First-principles data

- LaRh3Cu2 (space group P6/mmm): r²SCAN average interband ε₂ between 800 and 2500 nm 58
- ZrRh2Pd (space group P4/mmm): r²SCAN average interband ε₂ between 800 and 2500 nm 33
- PaCoP (space group P-3m1): r²SCAN average interband ε₂ between 800 and 2500 nm 25
- Li5Pd6Sn (space group Cmmm): r²SCAN average interband ε₂ between 800 and 2500 nm 41